Calculated properties

At the harmonic transition-state theory on r2SCAN+rVV10//rev-vdW-DF2 level, the reaction CH3CH(CH3)OH* → CH3C(CH3)OH* + H* on Ru(0001) precovered with 11.8 F per nm² (1.02 nm² cell) (remark: the same calculation in rev-vdW-DF2 missed its lab check on clean surfaces' barriers; the barrier may be too high, as the path starts above the reactants' lowest state; the barrier may be too low, as DFT didn't follow the whole path; any barrier to entering the layer is left out; may be too fast, as any rise to the separated fragments isn't counted) shows a log10 of the reactive sticking probability at 300 °C, assuming no blocking by the layer of -0.6.

According to harmonic transition-state theory on RPBE//rev-vdW-DF2, H elimination from Mo((CH₃)₃CN)2(N(CH₃)₂)2* to Mo((CH₃)₃CN)2(CH₃NCH₂)(N(CH₃)₂)* + H* on the Mo(110) slab precovered by 4.6 CN species per nm² (supercell area of 1.75 nm²) (remark: the surface itself rearranges; the layer rearranges into a higher form than its reference, and a lower one may exist) has a log10 of the reactive sticking probability at 300 °C, assuming no blocking by the layer of -40.5.

According to harmonic transition-state theory on RPBE//rev-vdW-DF2, the decomposition of (CH₃)₃CNH₂* into CH₃C(CH₂)(CH₃)NH₂* and H* over Rh(111) with MeCp preadsorbed at 1.9 × 10¹⁴ cm⁻² (supercell area of 1.57 nm²) (remark: any barrier to entering the layer is left out; may be too fast, as any rise to the separated fragments isn't counted) has a log10 of the reactive sticking probability at 300 °C, assuming no blocking by the layer of -15.9.

According to harmonic transition-state theory on optB88-vdW//rev-vdW-DF2, N₂H₄* decomposition to NH₂NH* + H* over Ir(111) in the presence of coadsorbed ethylcyclopentadienyl (EtCp) at 1.9 nm⁻² (supercell area of 1.61 nm²) (remark: the same calculation in rev-vdW-DF2 missed its lab check on clean surfaces' barriers; any barrier to entering the layer is left out) has a log10 of the reactive sticking probability at 300 °C, assuming no blocking by the layer of -0.1.